Simulation summary

Formula, Symmetry, Functional, Plasma frequency [eV], Rms Fermi velocity [×10⁵ m/s], Resistivity times mean free path [×10⁻¹⁶ Ω m²], Lowest plasma frequency [eV], Highest plasma frequency [eV], Resistivity times mean free path along best axis [×10⁻¹⁶ Ω m²]
Ca₂AlSi, P2₁/m, r²SCAN, 2.50, 3.97, 33.2, 1.79, 2.94, 26.7
Cu₂IrGa, P4/mmm, r²SCAN, 5.59, 8.07, 13.1, 3.48, 6.39, 10.3